Within HSE, ZnMg3Ge2O8 (No. 166) (keeping the Mg3ZnSi2O8 lattice) is found to have a calculated band gap of 4.86 eV. ZrCu2Ge2 (I4/mmm) was studied in r²SCAN, where its energy of formation equals -0.32 eV/atom. MgCd2Se2Te (No. 71) was studied in HSE, where its calculated band gap equals 0.00 eV. MgBa4Te5 (No. 166) was studied in PET-OMAD-S+D3(BJ) (machine-learned potential), where its bulk modulus equals 38 GPa. HgMgSe2 (No. 122) (under uniaxial strain of +1% in the [001] direction) was studied in LDA (remark: without LO-TO splitting), where its top optical phonon equals 307 cm-1. Within SevenNet-l3i5 (machine-learned potential), GaLiSeS (No. 24) is found to have an energy of formation of -0.97 eV/atom. Within HSE06+D3, seleninyl difluoride (No. 11) is found to have a calculated smallest direct gap of 5.760 eV. Within HSE, Sn4SiGe5 (No. 160) is found to have an energy of formation of 0.10 eV/atom.